According to G0W0@HSE06, BeFe2(SO4)F4 (Amm2, #38) (start: HSE06) has an Eg (G0W0/HSE06) of 6.77 eV, a spin-conserving Eg^dir (G0W0/HSE06) of 6.77 eV, an exchange splitting of the conduction band minimum from G0W0 on top of HSE06 of 0.00 eV and a VBM spin splitting (G0W0, HSE06 starting point) of 0.00 eV.
At the r2SCAN+rVV10 level, MnCrSeS (Cm, #8) shows a largest local moment of 4.22 Bohr magnetons and a μ0M of 0.00 T.